triclinic CdIn3AsTe4 (#1) was studied in r2SCAN+rVV10, where its volume per atom equals 33.6 Å³/atom.